First-principles data

1. zinc-blende BP (space group F-43m), interstitial Mo: DD-RSH-CAM (remark: a lower state may be missing; this method missed its lab check on levels) zero phonon line (electron capture at charge +1) 1.24 eV, relaxation energy (electron capture at charge +1) 0.13 eV, mean phonon energy (electron capture at charge +1) 50 meV, lower bound on the Huang Rhys factor (electron capture at charge +1) 2.7, classical barrier to nonradiative capture (electron capture at charge +1) 2.29 eV, emission peak if radiative (electron capture at charge +1) 1.11 eV
2. a-WO3 with 4.1 OH/nm² (W native oxide model), reaction O-[C4H13NSi]* + HfCl4 → O-HfCl3* + [C4H13NSi]Cl at a full inhibitor layer of bis(dimethylamino)dimethylsilane (bound by SiMe2(NMe2)2 + 2 H* → SiC4H13N* + C2H7N; 2.0 per nm²), less one molecule per cell,, surface cell area 1.46 nm²: HSE06-D3(BJ)//r2SCAN+rVV10 (remark: not checked against measurements; one patch of a glass that a learned potential made; the product isn't quite the equation's) transition-state energy (relative to the separated reactants) 1.12 eV, activation barrier (from the adsorbed state) 3.18 eV, reaction energy (from the separated reactants to the adsorbed products) -0.76 eV
3. CH3C(CH2)CH3(ads) → CH3C(CH)CH3(ads) + H(ads) on the Cu(111) surface: r2SCAN+rVV10//rev-vdW-DF2 (remark: the same calculation in rev-vdW-DF2 missed its lab check) activation barrier from the adsorbed reactant 1.39 eV, energy of the transition state relative to the gas-phase reactant 0.67 eV
4. cleavage of the Si–Si bond in the Si cluster model SiHF2-SiH3 by aqueous OH⁻, associative attack at 1 molar etchant, with 3 more water molecules included explicitly: ωB97M-V/C-PCM//B3LYP-D4 (remark: this method missed its lab check) Gibbs energy of the reactant complex relative to the separated reactants (25 °C) 34.6 kJ/mol, Gibbs energy of the first intermediate relative to the separated reactants (adduct, 25 °C) -62.4 kJ/mol, Gibbs energy of the second transition state relative to the separated reactants (Si-Si breaks, 25 °C) -21.7 kJ/mol, Gibbs energy of the second intermediate relative to the separated reactants (with the bond broken and a new group on the center, 25 °C) -30.1 kJ/mol, Gibbs energy of the third transition state relative to the separated reactants (2 H transfers, 25 °C) -27.5 kJ/mol, Gibbs energy of the product complex relative to the separated reactants (25 °C) -183.4 kJ/mol
5. gas-phase dissociative ionization e⁻ + RuCpMe(CO) → RuMe(CO) + Cp⁺ + 2 e⁻: PBE0-D3(BJ)//ωB97X-D3(BJ) (remark: not checked against measurements) thermochemical threshold energy at 0 K 11.88 eV
6. isolated neutral Sc–Zr atom pair, lowest state found, referenced to the free atoms: scalar-relativistic PBE0 (remark: not checked against measurements) interaction energy (0.25 Å apart) 8888.2 eV, interaction energy (0.3 Å apart) 5872.7 eV, interaction energy (0.35 Å apart) 4053.7 eV, interaction energy (0.4 Å apart) 2789.8 eV, interaction energy (0.45 Å apart) 1988.8 eV, interaction energy (0.5 Å apart) 1465.7 eV
7. an adlayer of atomic N on Al-terminated θ-CuAl2(001), 1.46 nm² cell: RPBE//rev-vdW-DF2 (remark: not checked against measurements; the surface itself rearranges; lies above a mixture of thinner and denser layers in rev-vdW-DF2) mean formation energy per adsorbate (2.7 per nm², against N2(g)) -1.26 eV, mean formation energy per adsorbate (5.5 per nm², against N2(g)) -1.29 eV, mean formation energy per adsorbate (8.2 per nm², against N2(g)) -1.29 eV, mean formation energy per adsorbate (11.6 per nm², against N2(g)) -1.15 eV, mean formation energy per adsorbate (12.3 per nm², against N2(g)) -1.06 eV, mean formation energy per adsorbate (13.0 per nm², against N2(g)) -1.01 eV
8. free-standing Hf0.5Zr0.5O2 slab (parent phase: polar orthorhombic Pca21, orientation: (111), cation layers: 5), P ∥ c, alternating Hf/Zr planes, unpassivated: r2SCAN+rVV10 (remark: not checked against measurements) mean cation Bader charge in cation layer 1 (counted from the polarization's positive face) 2.64 e, mean cation Bader charge in cation layer 2 (counted from the polarization's positive face) 2.67 e, mean cation Bader charge in cation layer 3 (counted from the polarization's positive face) 2.67 e, mean cation Bader charge in cation layer 4 (counted from the polarization's positive face) 2.68 e, mean cation Bader charge in cation layer 5 (counted from the polarization's positive face) 2.64 e
9. Si-doped t-HfO2 (P42/nmc, 6.25% Si on cation sites), 0% biaxial strain relative to the polar phase's (111) plane, lowest-energy orientation for this phase, one Hf30Si2O64 SQS cell: r2SCAN meta-GGA (remark: not checked against measurements; the tetragonal cell is distorted, and is tetragonal only on average) shortest edge of the pseudocubic cell 5.062 Å, middle edge of the pseudocubic cell 5.083 Å, longest edge of the pseudocubic cell 5.233 Å
10. interstitial O in amorphous In-Ga-Zn oxide (In:Ga:Zn = 2:1:2), at a site where it rests at charge 0 as a peroxide ion, with O bonded to Ga at 1.98 Å, In at 2.24 Å, and O bonded to Zn at 1.95 Å, Zn at 1.99 Å: DD-PBE0 (remark: a learned potential made the glass; not checked against measurements, and a related check on crystals missed; a single hole may be bound too weakly; one site in one model; a lower form of another sort isn't counted) effective correlation energy U -1.28 eV
11. gas-phase dissociation CuCl(PMe3) → CuCl + PMe3: PBE0-D3(BJ)//ωB97X-D3(BJ) (remark: not checked against measurements) bond dissociation energy at 0 K 2.34 eV
12. polar orthorhombic (Pca21) HfO2, (011) film at +3% biaxial strain, uniform polarization reversal through the tetragonal structure: HSE06 on r2SCAN+rVV10 geometries (remark: the tetragonal structure is distorted) calculated band gap (at the transition state) 6.31 eV
13. loss of Br⁻ from MoCl3Br on gas-phase electron attachment to leave neutral MoCl3: B2GP-PLYP-D3(BJ)//ωB97X-D3(BJ) (remark: not checked against measurements) thermochemical threshold energy at 0 K -0.28 eV
14. gaseous Ru(C6H6)(chd), name: (benzene)(1,3-cyclohexadiene)ruthenium: binary-encounter-Bethe (BEB) theory on Hartree-Fock orbitals with an ωB97M-V threshold (remark: not checked against measurements; Hartree-Fock's electronic state may differ from DFT's) total electron-impact ionization cross section at 8 eV 0.344 Å², total electron-impact ionization cross section at 10 eV 1.41 Å², total electron-impact ionization cross section at 12 eV 3.13 Å², total electron-impact ionization cross section at 15 eV 6.66 Å², total electron-impact ionization cross section at 20 eV 13.3 Å², total electron-impact ionization cross section at 30 eV 23.2 Å²
15. (101) face of alpha-cristobalite SiO2 carrying 4.9 hydroxyls per square nanometre as single silanols, C atom (in C3H7Cl2HfO; bonded to 3 H and C; one of 2 alike) of the adsorbed product of the step O-HfCl3* + iPrOH → O-HfCl2(OiPr)* + HCl (earlier: HfCl4 binds at O-H and loses Cl as HCl), adsorbed at a surface density of 0.61 × 10¹⁴ per cm²: HSE06 ΔSCF on r2SCAN+rVV10 geometries (remark: not checked against measurements; the product may have lower forms) core-level C 1s binding-energy shift (relative to C bonded to 3 H and C in gaseous iPrOH) -0.57 eV
16. O2 as a molecular interstitial in an amorphous oxide with cation composition In:Zn = 5:1, at a site beside a void where it rests at charge 0 as a triplet O2 molecule, with O bonded to In at 2.37 Å, In at 2.44 Å, and O bonded to no metal, Fermi level at the conduction band minimum, against O2 gas: HSE06 hybrid DFT (remark: a learned potential made the glass; not checked against measurements, and a related check on crystals missed; without dispersion; one site in one model; includes a lasting rearrangement of the glass) formation energy (charge -1) 0.84 eV